Calculated properties

LAK on r²SCAN geometries predicts that an O atom (bonded to 3 In; 3.68 Å from the defect) at an O vacancy (charge 0; the missing O was bonded to 1 In, 1 Ga and 1 Zn; nearest metals Ga at 1.5 Å, Zn at 1.8 Å, In at 1.8 Å, In at 3.4 Å and Zn at 3.4 Å) in InGaZnO$_{4}$ (amorphous, quench rate = 3 K/ps) (remark: such values missed their lab check; a learned potential made the glass) has a C_Q (e²qQ/h) of ¹⁷O of 3.75 MHz.